hexagonal NpO₉Rb₂Si₃ [P6₃/m] by r2SCAN+U → Rb 4p orbital occupancy per atom 6.0, centre of gravity of the occupied Rb 4p states with respect to the top of the valence band -10.06 eV, Np 6d orbital occupancy per atom 1.4, centre of gravity of the occupied Np 6d states with respect to the top of the valence band -4.09 eV, Np 5f orbital occupancy per atom 3.7, centre of gravity of the occupied Np 5f states with respect to the top of the valence band -0.67 eV
cubic FeGeMnTi [F-43m] by DFT-r2SCAN → Ti 3d orbital occupancy per atom 3.1, centroid of the occupied Ti 3d PDOS (EF = 0) -2.13 eV, Mn 3d orbital occupancy per atom 5.7, centroid of the occupied Mn 3d PDOS (EF = 0) -3.02 eV, Fe 3d orbital occupancy per atom 6.8, centroid of the occupied Fe 3d PDOS (EF = 0) -2.68 eV
triclinic Cl₄NaSm [P-1] by r2SCAN+rVV10 → Sm 5d orbital occupancy per atom 1.6, Cl 3p orbital occupancy per atom 5.5, centre of gravity of the occupied Cl 3p states with respect to the top of the valence band -1.29 eV
Rb2KUSe4 [P2/m] by r2SCAN+rVV10 → Rb 4p orbital occupancy per atom 6.0, centre of gravity of the occupied Rb 4p states with respect to the top of the valence band -10.75 eV, K 3p orbital occupancy per atom 6.0, centre of gravity of the occupied K 3p states with respect to the top of the valence band -12.79 eV, U 6d orbital occupancy per atom 2.6, U 5f orbital occupancy per atom 2.8
ErFe4B [P6/mmm] by DFT-r2SCAN → Er 5d orbital occupancy per atom 2.3, centroid of the occupied Er 5d PDOS (EF = 0) -2.62 eV, Fe 3d orbital occupancy per atom 6.7, centroid of the occupied Fe 3d PDOS (EF = 0) -2.57 eV, B 2p orbital occupancy per atom 2.8, centroid of the occupied B 2p PDOS (EF = 0) -3.92 eV
monoclinic LaS₃Tm [P2₁/m] by DFT-r2SCAN → La 5d orbital occupancy per atom 1.7, La 4f orbital occupancy per atom 0.2, centre of gravity of the occupied La 4f states with respect to the top of the valence band -1.73 eV, Tm 5d orbital occupancy per atom 1.8, S 3p orbital occupancy per atom 4.7, centre of gravity of the occupied S 3p states with respect to the top of the valence band -2.18 eV
monoclinic Cl₆Co₂LiNa [C2/c] by r2SCAN+U+rVV10 → Co 3d orbital occupancy per atom 7.2, centre of gravity of the occupied Co 3d states with respect to the top of the valence band -2.98 eV, Cl 3p orbital occupancy per atom 5.7, centre of gravity of the occupied Cl 3p states with respect to the top of the valence band -1.91 eV
rhombohedral Br₆GeLi₂Mn [R3] by r2SCAN+U+rVV10 → Mn 3d orbital occupancy per atom 5.2, centre of gravity of the occupied Mn 3d states with respect to the top of the valence band -3.60 eV, Ge 4s orbital occupancy per atom 2.0, centre of gravity of the occupied Ge 4s states with respect to the top of the valence band -6.13 eV, Ge 4p orbital occupancy per atom 1.6, Br 4p orbital occupancy per atom 5.5
triclinic Cr₂Na₂O₈Pd [P-1] by DFT-r2SCAN → Pd 4d orbital occupancy per atom 8.4, centre of gravity of the occupied Pd 4d states with respect to the top of the valence band -1.59 eV, Cr 3d orbital occupancy per atom 3.9, centre of gravity of the occupied Cr 3d states with respect to the top of the valence band -4.49 eV, O 2p orbital occupancy per atom 4.7, centre of gravity of the occupied O 2p states with respect to the top of the valence band -3.13 eV
hexagonal ordered EuI₀.₅Br₁.₅ [P6₃mc] by r2SCAN+rVV10 → Eu 5d orbital occupancy per atom 1.2, Eu 4f orbital occupancy per atom 7.0, centre of gravity of the occupied Eu 4f states with respect to the top of the valence band -0.13 eV, I 5p orbital occupancy per atom 5.3, centre of gravity of the occupied I 5p states with respect to the top of the valence band -3.71 eV, Br 4p orbital occupancy per atom 5.4
orthorhombic Y (yttrium) [Fmm2] by DFT-r2SCAN → Y 4d orbital occupancy per atom 2.0, centroid of the occupied Y 4d PDOS (EF = 0) -0.98 eV
cubic Ce₄Sb₃ [I-43d] by r2SCAN+rVV10 → Sb 5p orbital occupancy per atom 3.6, centroid of the occupied Sb 5p PDOS (EF = 0) -2.62 eV